Calculated properties

Calculations on In on Al's site near the interface of Al2O3 on As-terminated In0.5Ga0.5As(001) (5.1 Å into the amorphous Al2O3 from interface 1, the upper As-terminated (001) face of In0.5Ga0.5As against Al2O3, at a site bonded to 5 O) with DFT-r2SCAN (remark: one site in one model; a metastable level in HSE06; the glass itself may hold the carrier; includes a wider rearrangement of the stack; not converged with the cell's size; the same calculation in HSE06 missed its lab check) yield a -1/-2 CTL relative to the In₀.₅Ga₀.₅As VBM of 0.19 eV.